DFT results

We ran DFT (PBE) on RbMnBr<sub>2</sub>Cl<sub>2</sub> (No. 148) and found that its computed minimum direct energy gap is 1.12 eV. We ran G0W0 with spin-orbit coupling on LuSbO<sub>4</sub> (No. 88) and found that its computed band gap is 4.69 eV. When NiO(OH) (No. 31) is calculated with r2SCAN+rVV10, the magnetization M is 0.25 μ_B/atom. When Sr2NbO4 (I4/mmm) is calculated with r2SCAN meta-GGA, the magnetization M is 0.00 μ_B/atom. We ran r2SCAN+rVV10 on Ba<sub>2</sub>CoTaSe<sub>6</sub> (No. 164) and found that its ΔE<sub>f</sub> is -1.36 eV atom⁻¹. We ran r2SCAN meta-GGA on NaCuF<sub>3</sub> perovskite and found that its volume is 11.7 Å³ per atom. We ran DFT (PBE) on CoTeS<sub>8</sub> (No. 1) and found that its magnetization M is 0.00 μ_B/atom. When Sc<sub>4</sub>Ru<sub>7</sub>Si<sub>2</sub>As<sub>4</sub> (No. 139) is calculated with r2SCAN meta-GGA, the bulk modulus B<sub>0</sub> is 185 GPa. When Ni<sub>2</sub>Zr<sub>3</sub>S<sub>6</sub> (No. 146) is calculated with r2SCAN meta-GGA, the volume is 18.4 Å³ per atom. When Zr<sub>2</sub>Co<sub>3</sub>Sb<sub>2</sub> (No. 115) is calculated with r2SCAN meta-GGA, the maximum atomic magnetic moment μ<sub>max</sub> is 1.51 μ_B, the μ_0M_s is 0.30 T, the magnitude of the spin polarisation of the Fermi-level density of states is 93 % and the energy by which FM order is favored over the best competing order is 26.4 meV per magnetic atom. We ran r2SCAN+rVV10 on InAlCl<sub>4</sub> (No. 52) and found that its computed minimum direct energy gap is 4.28 eV. We ran r2SCAN+rVV10 on CaFeO<sub>2</sub>Br (No. 12) and found that its ΔE<sub>f</sub> is -2.24 eV atom⁻¹.